DFT results

When Chevrel-phase LaMo6S8 is calculated with r²SCAN, the field gradient Vzz (La) is -13.0 ×10²¹ V/m², the field gradient's asymmetry (La) is 0.00, the quadrupole coupling size (La) is 64.6 MHz, the highest NQR line (La) is 13.8 MHz, the field gradient Vzz (Mo) is -3.28 ×10²¹ V/m² and the field gradient's asymmetry (Mo) is 0.70.
We ran r²SCAN on Pd4CuIn (C2/m) and found that its field gradient Vzz (Cu) is 2.39 ×10²¹ V/m², its field gradient's asymmetry (Cu) is 0.59, its quadrupole coupling size (Cu) is 12.7 MHz, its highest NQR line (Cu) is 6.71 MHz, its field gradient Vzz (In) is 4.08 ×10²¹ V/m² and its field gradient's asymmetry (In) is 0.94.
When MnNbS4 (P2/m) is calculated with r2SCAN+rVV10, the field gradient Vzz (Mn) is 2.14 ×10²¹ V/m², the field gradient's asymmetry (Mn) is 0.09, the quadrupole coupling size (Mn) is 17.1 MHz, the highest NQR line (Mn) is 5.11 MHz, the field gradient Vzz (Nb) is 5.66 ×10²¹ V/m² and the field gradient's asymmetry (Nb) is 0.29.
When Nb2Au3 (I4/mmm) is calculated with r²SCAN, the field gradient Vzz (Nb) is 5.03 ×10²¹ V/m², the field gradient's asymmetry (Nb) is 0.00, the quadrupole coupling size (Nb) is 38.9 MHz and the highest NQR line (Nb) is 6.48 MHz.
When La2Pd4CuZn3 (P-4m2) is calculated with r²SCAN, the field gradient Vzz (La) is 1.34 ×10²¹ V/m², the field gradient's asymmetry (La) is 0.13, the quadrupole coupling size (La) is 6.67 MHz, the highest NQR line (La) is 1.43 MHz, the field gradient Vzz (Cu) is 0.38 ×10²¹ V/m² and the field gradient's asymmetry (Cu) is 0.00.
When Sc2Pd3Ag3 (P6_3/mmc) is calculated with r²SCAN, the field gradient Vzz (Pd) is -8.14 ×10²¹ V/m², the field gradient's asymmetry (Pd) is 0.45, the quadrupole coupling size (Pd) is 130 MHz, the highest NQR line (Pd) is 37.5 MHz, the field gradient Vzz (Ag) is 5.07 ×10²¹ V/m² and the field gradient's asymmetry (Ag) is 0.67.
When K4Pa3Si4O17 (C2/m) is calculated with r²SCAN, the field gradient Vzz (Si) is 1.93 ×10²¹ V/m² and the field gradient's asymmetry (Si) is 0.54.
We ran r2SCAN+rVV10 on La4PN2Te2 (C2/m) and found that its field gradient Vzz (Te) is 11.0 ×10²¹ V/m² and its field gradient's asymmetry (Te) is 0.08.
When Tl3AgNp2S6 (C2/m) is calculated with r2SCAN+rVV10, the field gradient Vzz (Ag) is -3.35 ×10²¹ V/m² and the field gradient's asymmetry (Ag) is 0.49.
We ran r2SCAN+rVV10 on Mg(ClO4)2·2H2O (C2/m) and found that its field gradient Vzz (Mg) is -1.69 ×10²¹ V/m², its field gradient's asymmetry (Mg) is 0.01, its quadrupole coupling size (Mg) is 8.11 MHz, its highest NQR line (Mg) is 2.43 MHz, its field gradient Vzz (H) is 4.16 ×10²¹ V/m² and its field gradient's asymmetry (H) is 0.13.
When Ba3MnTi2O8 (P-3m1) is calculated with r2SCAN+U, the field gradient Vzz (Mn) is -2.47 ×10²¹ V/m², the field gradient's asymmetry (Mn) is 0.00, the quadrupole coupling size (Mn) is 19.7 MHz, the highest NQR line (Mn) is 5.91 MHz, the field gradient Vzz (Ti) is -4.61 ×10²¹ V/m² and the field gradient's asymmetry (Ti) is 0.00.
When Sr3Ga3Ge2NbO14 (P321) is calculated with r²SCAN, the field gradient Vzz (Sr) is 3.83 ×10²¹ V/m², the field gradient's asymmetry (Sr) is 0.63, the quadrupole coupling size (Sr) is 28.2 MHz, the highest NQR line (Sr) is 4.55 MHz, the field gradient Vzz (Ga) is -5.80 ×10²¹ V/m² and the field gradient's asymmetry (Ga) is 0.03.